Cs3H5Mn in No. 140 / DFT (r2SCAN) / E_f -0.3 eV per atom
LiAlGeSe4 in I-4 / r²SCAN+rVV10 / E_f -0.8 eV per atom
HISr in No. 129 / r²SCAN+rVV10 / E_f -1.4 eV per atom
cubic CaF3Rb / DFT (r2SCAN) / E_f -3.7 eV per atom
B4Ga3NdO12 in No. 146 / r²SCAN+rVV10 / E_f -2.6 eV per atom
MnFeSi2 in P21 / DFT (r2SCAN) / E_f -0.3 eV per atom
Sr6ZrO8 in Fm-3m / DFT (r2SCAN) / E_f -3.2 eV per atom
ordered Mg0.8Hg0.2Se in No. 160 / hybrid DFT (HSE06) / E_f -1.2 eV per atom
Ni3Zn in No. 139 / OFR2 / E_f -0.1 eV per atom
O6SnTi2 in No. 136 / r²SCAN+U+rVV10 / E_f -2.8 eV per atom
CrO8VW2 in No. 65 / r²SCAN+U / E_f -2.3 eV per atom
Cl2O3SiSr2 in No. 87 / DFT (r2SCAN) / E_f -3.1 eV per atom
Cs2Cu3F10Ni in No. 2 / r²SCAN+U / E_f -2.3 eV per atom
CaIn6Ni4 in No. 121 / DFT (r2SCAN) / E_f -0.3 eV per atom
PtGeSe in Pca21 / HSEsol / E_f -0.7 eV per atom
CaSnZn in No. 186 / DFT (r2SCAN) / E_f -0.6 eV per atom
BaH3Pd in No. 194 / DFT (r2SCAN) / E_f -0.4 eV per atom
AlHf4N3 in No. 194 / DFT (r2SCAN) / E_f -1.5 eV per atom
CMn3 in No. 62 / DFT (r2SCAN) / E_f 0.0 eV per atom [expt.: formation enthalpy -3.6 kcal/mol (298 K)]
GaGe2Y2 in No. 71 / DFT (r2SCAN) / E_f -0.8 eV per atom
Hf2In3Zr3 in No. 71 / DFT (r2SCAN) / E_f -0.3 eV per atom
BaO4S in No. 141 / DFT (r2SCAN) / E_f -2.4 eV per atom [expt.: BaO4S (Pnma): formation enthalpy -1470 kJ/mol]
Fe6Ga2N in No. 123 / DFT (r2SCAN) / E_f -0.1 eV per atom
Ba2P2Zn in No. 72 / r²SCAN+rVV10 / E_f -1.1 eV per atom